DD-PBE0 on HSE06 geometries run on magnesia in #225, complex of the H interstitial and a Na-for-Mg substitution, charge -1, spin 1/2, about C3v symmetry, nucleus: Mg with 1 H at 1.86 Å and 6 O at 2.09 to 2.19 Å, 1.86 Å from the atom with the most spin, mean of 3 alike (remark: this charge is never the stable one; the isotropic part lacks core polarization) finished: isotropic part of the ²⁵Mg hyperfine tensor = 2.45 MHz, ²⁵Mg axial hyperfine parameter b (A∥ = a + 2b) = -0.85 MHz
HSE06-D3(BJ)//r2SCAN+rVV10 run on ZnF2 (110), ligand transfer F* + AlCl(CH3)2 → CH3* + AlFCl(CH3), which hands CH3 to a top Zn atom (originally bonded to 5 F; already with 1 CH3 in place of as many F), 1.65 nm² cell (remark: not checked against measurements; other bonds change too; the ligand ends on another atom) finished: ΔE_rxn (separated reactants → separated products) = 0.23 eV, E_des of the gaseous product = 1.41 eV